{"compound": "BaAuSi", "space_group": "P63/mmc", "method": "r2SCAN meta-GGA", "shear modulus [GPa]": 26, "Young's modulus [GPa]": 68}
{"compound": "Sr2La2Cu3O10", "space_group": "I4/mmm", "method": "r2SCAN meta-GGA", "shear modulus [GPa]": 86, "Young's modulus [GPa]": 218}
{"compound": "LiGeSeS", "space_group": "No. 2", "method": "r2SCAN+D4", "shear modulus [GPa]": 12, "Young's modulus [GPa]": 30}
{"compound": "NdNi4B", "space_group": "Imma", "method": "r2SCAN meta-GGA", "shear modulus [GPa]": 77, "Young's modulus [GPa]": 200}
{"compound": "CsPt4SiTe2", "space_group": "P4/mmm", "method": "r2SCAN meta-GGA", "shear modulus [GPa]": 23, "Young's modulus [GPa]": 61}
{"compound": "Sc₄CsSe₆", "space_group": "No. 25", "method": "r2SCAN meta-GGA", "shear modulus [GPa]": 20, "Young's modulus [GPa]": 50}
{"compound": "Al₈Y₃Tb", "space_group": "No. 160", "method": "r2SCAN meta-GGA", "shear modulus [GPa]": 68, "Young's modulus [GPa]": 162}
{"compound": "AlCo₄Si₃", "space_group": "No. 146", "method": "r2SCAN meta-GGA", "shear modulus [GPa]": 130, "Young's modulus [GPa]": 325}
{"compound": "Ti₂Sb₂O", "space_group": "No. 139", "method": "r2SCAN meta-GGA", "shear modulus [GPa]": 16, "Young's modulus [GPa]": 42}
{"compound": "InIrSb", "space_group": "No. 216", "method": "r2SCAN meta-GGA", "shear modulus [GPa]": 34, "Young's modulus [GPa]": 93}
{"compound": "AcBO3", "space_group": "Pnma", "method": "r2SCAN meta-GGA", "shear modulus [GPa]": 47, "Young's modulus [GPa]": 123}
{"compound": "WB₆O₁₂", "space_group": "No. 148", "method": "r2SCAN meta-GGA", "shear modulus [GPa]": 27, "Young's modulus [GPa]": 67}
{"compound": "HgMg₃B₆O₁₃", "space_group": "No. 8", "method": "r2SCAN meta-GGA", "shear modulus [GPa]": 81, "Young's modulus [GPa]": 212}
{"compound": "RbGe₄Nb₁₆Te₁₆", "space_group": "No. 6", "method": "r2SCAN+rVV10", "shear modulus [GPa]": 15, "Young's modulus [GPa]": 38}
{"compound": "Ta₆BCN", "space_group": "No. 149", "method": "r2SCAN meta-GGA", "shear modulus [GPa]": 138, "Young's modulus [GPa]": 352}
{"compound": "Pt₉MnK₂Si₅", "space_group": "No. 5", "method": "DFT (PBEsol)", "shear modulus [GPa]": 33, "Young's modulus [GPa]": 91}